Simulation summary

When Li₄TaNb₃O₁₂ (R3, No. 146) is calculated with r²SCAN, the direction-averaged coefficient of linear thermal expansion (CLTE) at 300 K is 12.2 10⁻⁶/K, the average linear CTE (300–1000 K) is 14.2 10⁻⁶/K, the fully quasi-harmonic thermal expansion coefficient at 300 K is 13.0 10⁻⁶/K, the thermodynamic Gruneisen parameter (300 K) is 1.41, the rate of pressure rise with temperature at constant volume at 300 K is 4.2 MPa/K and the ΔV_ZP/V_static is 1.07 % of volume.

When PdP₃ (Im-3, No. 204) is calculated with r²SCAN, the direction-averaged coefficient of linear thermal expansion (CLTE) at 300 K is 8.6 10⁻⁶/K, the average linear CTE (300–1000 K) is 9.6 10⁻⁶/K, the fully quasi-harmonic thermal expansion coefficient at 300 K is 9.0 10⁻⁶/K, the electronic contribution to the thermal expansion coefficient is 0.1 10⁻⁶/K, the thermodynamic Gruneisen parameter (300 K) is 1.39 and the rate of pressure rise with temperature at constant volume at 300 K is 2.9 MPa/K.

We ran r²SCAN on B33 HfPt (Cmcm, No. 63) and found that its direction-averaged coefficient of linear thermal expansion (CLTE) at 300 K is 7.9 10⁻⁶/K, its average linear CTE (300–1000 K) is 8.1 10⁻⁶/K, its fully quasi-harmonic thermal expansion coefficient at 300 K is 8.3 10⁻⁶/K, its electronic contribution to the thermal expansion coefficient is 0.1 10⁻⁶/K, its thermodynamic Gruneisen parameter (300 K) is 1.99 and its rate of pressure rise with temperature at constant volume at 300 K is 4.4 MPa/K.

We ran r2SCAN+rVV10 on zinc-blende InAs and found that its direction-averaged coefficient of linear thermal expansion (CLTE) at 300 K is 4.9 10⁻⁶/K, its average linear CTE (300–1000 K) is 5.3 10⁻⁶/K, its fully quasi-harmonic thermal expansion coefficient at 300 K is 5.0 10⁻⁶/K, its thermodynamic Gruneisen parameter (300 K) is 0.63, its rate of pressure rise with temperature at constant volume at 300 K is 0.88 MPa/K and its ΔV_ZP/V_static is 0.29 % of volume. In experiments on it, the linear thermal expansion coefficient is 4.5 10⁻⁶/K (zincblende, 300 K) and the Grüneisen parameter is 0.57 (high-temperature value, thermal expansion).

We ran r²SCAN on 3C-SiC (F-43m, No. 216) and found that its direction-averaged coefficient of linear thermal expansion (CLTE) at 300 K is 2.5 10⁻⁶/K, its average linear CTE (300–1000 K) is 4.3 10⁻⁶/K, its fully quasi-harmonic thermal expansion coefficient at 300 K is 2.5 10⁻⁶/K, its thermodynamic Gruneisen parameter (300 K) is 0.77, its rate of pressure rise with temperature at constant volume at 300 K is 1.6 MPa/K and its ΔV_ZP/V_static is 0.81 % of volume. Experiment gives it a linear thermal expansion coefficient of 4.5 10⁻⁶/K (β, 293 to 1273 K, whisker). Experiment gives SiC (phase not stated) a Grüneisen parameter of 0.76 (high-temperature value, thermal expansion).

When Zr₄N (Cmce, No. 64) is calculated with r²SCAN, the direction-averaged coefficient of linear thermal expansion (CLTE) at 300 K is 5.0 10⁻⁶/K, the average linear CTE (300–1000 K) is 5.4 10⁻⁶/K, the fully quasi-harmonic thermal expansion coefficient at 300 K is 5.1 10⁻⁶/K, the thermodynamic Gruneisen parameter (300 K) is 0.91, the rate of pressure rise with temperature at constant volume at 300 K is 1.7 MPa/K and the ΔV_ZP/V_static is 0.29 % of volume.

We ran r²SCAN on Mg₂SnSiN₄ (I-42m, No. 121) and found that its direction-averaged coefficient of linear thermal expansion (CLTE) at 300 K is 4.1 10⁻⁶/K, its average linear CTE (300–1000 K) is 5.9 10⁻⁶/K, its fully quasi-harmonic thermal expansion coefficient at 300 K is 4.1 10⁻⁶/K, its thermodynamic Gruneisen parameter (300 K) is 0.85, its rate of pressure rise with temperature at constant volume at 300 K is 1.9 MPa/K and its ΔV_ZP/V_static is 0.81 % of volume.

We ran r²SCAN on Ti₂Rh₆B (Fm-3m, No. 225) and found that its direction-averaged coefficient of linear thermal expansion (CLTE) at 300 K is 8.3 10⁻⁶/K, its average linear CTE (300–1000 K) is 9.0 10⁻⁶/K, its fully quasi-harmonic thermal expansion coefficient at 300 K is 8.8 10⁻⁶/K, its electronic contribution to the thermal expansion coefficient is 0.1 10⁻⁶/K, its thermodynamic Gruneisen parameter (300 K) is 2.20 and its rate of pressure rise with temperature at constant volume at 300 K is 6.1 MPa/K.